HfO<sub>2</sub> in Pca2<sub>1</sub>, no. 29, oxygen vacancy, 4-fold Hf-coordinated O site, mean distance 2.18 Å, total magnetic moment 1 μB for q = -1 and 0 μB for q = -2
functional: HSE
remark: such values missed their lab check
emission width at 0 K (hole capture at charge -2): 0.46 eV

diamond cubic Si in Fd-3m, no. 227, germanium-vacancy complex, net magnetization 0 μB (q = 0), 1 μB (q = -1), metastable geometry for q = -1
functional: HISS
remark: the spin is unsure; a lower electronic state was found; such values missed their lab check
emission width at 0 K (electron capture at charge 0): 0.13 eV
emission width at 0 K (hole capture at charge -1): 0.12 eV

wurtzite GaN in P63mc, N on Ga's site, net spin 1 μB at charge +3 and 0 μB at charge +2
functional: HISS
remark: such values missed their lab check
emission width at 0 K (electron capture at charge +3): 0.45 eV

β-Si3N4 in P63/m, Sb on Si's site, net spin 1 μB at charge 0 and 0 μB at charge -1, in a metastable form at charge 0
functional: HSE
remark: it has rearranged away from the named sites; one charge is never the lowest (negative U); such values missed their lab check
emission width at 0 K (electron capture at charge 0): 0.67 eV
emission width at 0 K (hole capture at charge -1): 0.62 eV

ordered Hf<sub>0.5</sub>Zr<sub>0.5</sub>O<sub>2</sub> in Pc, no. 7, cobalt dopant on a hafnium site, net magnetization 2 μB (q = +1), 3 μB (q = 0), metastable geometry for q = 0
functional: HISS
remark: the same atoms are lower as another defect; a lower electronic state was found; such values missed their lab check
emission width at 0 K (electron capture at charge +1): 0.55 eV

ZB InP, gallium dopant on a phosphorus site, total magnetic moment 2 μB for q = 0 and 1 μB for q = -1
functional: r²SCAN
remark: the spin is unsure; such values missed their lab check
emission width at 0 K (electron capture at charge 0): 0.13 eV
emission width at 0 K (hole capture at charge -1): 0.13 eV

4H-SiC in P6<sub>3</sub>mc, no. 186, tantalum dopant on a silicon site, quasi-cubic Si site, spin moment 0 μB in charge state +1 and 1 μB in charge state 0
functional: HISS
remark: such values missed their lab check
emission width at 0 K (electron capture at charge +1): 0.32 eV
emission width at 0 K (hole capture at charge 0): 0.35 eV

sapphire (Al<sub>2</sub>O<sub>3</sub>), palladium dopant on an aluminum site, total magnetic moment 1 μB for q = 0 and 2 μB for q = -1
functional: HISS
remark: such values missed their lab check
emission width at 0 K (electron capture at charge 0): 0.82 eV
emission width at 0 K (hole capture at charge -1): 0.71 eV

zinc-blende SiGe in F-43m, Ni on Si's site, an ordered alloy, net spin 2 μB at charge 0 and 1 μB at charge -1
functional: r²SCAN
remark: the same atoms are lower as another defect; the spin is unsure; such values missed their lab check
emission width at 0 K (hole capture at charge -1): 0.09 eV

alpha-quartz SiO2 in P3221, Cr on Si's site, net spin 2 μB at charge 0 and 3 μB at charge -1
functional: HISS
remark: such values missed their lab check
emission width at 0 K (electron capture at charge 0): 0.64 eV
emission width at 0 K (hole capture at charge -1): 0.65 eV

wurtzite AlN in P6<sub>3</sub>mc, no. 186, defect pair of an yttrium dopant on an aluminum site and the aluminum vacancy, net magnetization 2 μB (q = +1), 3 μB (q = 0), metastable geometry for q = +1
functional: r²SCAN
remark: the same atoms are lower as another defect; may be a broken-symmetry spin state; the spin is unsure; such values missed their lab check
emission width at 0 K (electron capture at charge +1): 0.43 eV

β-Ga2O3 in C2/m, interstitial N, net spin 0 μB at charge +3 and 1 μB at charge +2, in a metastable form at charge +3
functional: HISS
remark: the same atoms are lower as another defect; such values missed their lab check
emission width at 0 K (electron capture at charge +3): 0.66 eV